Computed values

compound & symmetry & system & theory & remark & result \\
\hline
ordered Mg$_{0.25}$Cd$_{0.125}$Zn$_{0.625}$O & P3m1 & neutral Cd-site vacancy ($\mathrm{V_{Cd}}$), 64-atom supercell, referenced to the pure elements & DFT-HSE06 & doubtful: it includes the strain energy of another functional's geometry & formation enthalpy 5.04 eV \\
Cu$_{2}$NaH$_{2}$Se$_{2}$O$_{10}$ & C2/m & - & DFT-r2SCAN & - & max. atomic spin moment m$_{s}$ 0.343 Bohr magnetons \\
Ga3Al2B3P8 & P222 & neutral B vacancy (site 3 of 3), 32-atom cell, from the pure elements & DFT-r2SCAN & - & formation enthalpy 3.34 eV \\
Y2Ag2ZrTiS8 & C2/m & - & vdW-DF & - & m$_{e}$* 0.39 mₑ \\
MoAl5 & R-3c & Hg substituting for Al (next to 9 Al and 3 Mo), 1 in 40 & DFT-r2SCAN & - & substitution energy 1.35 eV \\
WPd12 & Im-3 & (001) surface, 11.0 Å film & r²SCAN+SOC & - & WF 4.90 eV \\
KRbCo4Se4 & Cmmm & - & DFT-r2SCAN & doubtful: it relaxed to a cell whose proportions differ from the given one's by over 8% & net spin moment 0.99 μB/atom \\
Cs2RbInI4 & P2/m & Te substituting for I (next to 3 Cs, 1 In and 2 Rb), 1 in 16 & MVS & - & net spin magnetic moment per cell 1 Bohr magnetons; max. atomic spin moment m$_{s}$ 0.356 Bohr magnetons \\
ScIn2AlN4 & R3m & (11-20) surface, 7.9 Å film & DFT-r2SCAN & - & E$_{surf}$ 2.14 J/m2 \\
ScRuGa & P-62m & - & rev-vdW-DF2 & - & D(E) averaged from about 0.4 eV below to about 0.4 eV above E$_{F}$ 0.552 states/eV per atom \\
IrSc$_{2}$O$_{6}$ & P4$_{2}$/mnm & neutral F in an interstitial position ($\mathrm{F_{i}}$), 36-atom supercell, referenced to the pure elements & OFR2 & doubtful: it includes the strain energy of another functional's geometry & formation enthalpy -0.82 eV \\
ordered W$_{0.4}$Mo$_{0.6}$S$_{1.8}$Se$_{0.2}$ & - & N substitutional on S ($\mathrm{N_{S}}$) (site 8 of 9) in a sheet, 5.56% N doping & DFT-PBEsol & doubtful & net spin magnetic moment per cell 0.333 Bohr magnetons; max. atomic spin moment m$_{s}$ 0.073 Bohr magnetons \\
FeCo2Ni & R3m & (11-20) surface, 4.9 Å film & DFT-PBEsol & - & E$_{surf}$ 2.78 J/m2 \\
IrNi2Sb6 & P-31m & (11-20) surface, 13.3 Å film & DFT-r2SCAN & - & E$_{surf}$ 1.08 J/m2 \\
VMgN$_{2}$ (10$\bar{1}$0) surface & R$\bar{3}$m & 5.0 Å thin film & r²SCAN+D3(BJ)-ATM & - & net spin moment 0.16 μB/atom \\
AlGaS$_{3}$ (010) surface & Pnma & 5.3 Å thin film & DFT (LDA) & - & IP 6.34 eV \\
Hf2Zn & I4/mmm & (100) surface, 6.4 Å film & DFT-PBEsol & - & computed energy gap 0.00 eV \\
BaSn2Te3 & P-1 & (010) surface, 7.0 Å film & DFT-r2SCAN & doubtful: it includes the strain energy of another functional's geometry & E$_{surf}$ 0.39 J/m2 \\
Hf2CrSi2 & P4/mbm & - & DFT-PBEsol & - & formation energy per atom -0.68 eV/atom \\
NiZrGe (100) surface & Pnma & 9.8 Å thin film & DFT (LDA) & - & D(E) averaged from about 0.2 eV below to about 0.2 eV above E$_{F}$ 0.636 states/eV per atom \\
Ti6Bi2P & - & (10-10) film, about 12 Å thick (on the ordered crystal's own axes), with Sc for the outermost Ti & DFT-HSE06 & - & D(E) averaged from about 0.2 eV below to about 0.2 eV above E$_{F}$ 0.386 states/eV per atom; near-E$_{F}$ spin polarization 15.17 %; max. atomic spin moment m$_{s}$ 0.674 Bohr magnetons \\
ordered K$_{0.5}$Na$_{0.5}$LaSn$_{2}$O$_{6}$ & I4/mmm & - & DFT-r2SCAN & - & calculated density 6.271 g cm⁻³; average distance from each atom to its closest neighbor 2.179 Å; a-axis length 5.714 Å; cell parameter along the c axis 16.33 Å; average bond length from K to its 12 closest atoms 2.989 Å; average bond length from Na to its 12 closest atoms 2.983 Å \\
ordered Cs$_{0.5}$Rb$_{0.5}$InO (010) surface & Cm & 3.6 Å thin film & r²SCAN+D3(BJ)-ATM & doubtful: the cells may differ in a second way, such as a distortion that only some of them made, so their differences needn't come from the stated change & E$_{surf}$ 0.30 J/m2 \\
Mn4Al13Si4 & I-4m2 & Cu substituting for Mn, 1 in 8 & DFT-PBEsol & - & substitution energy 1.77 eV \\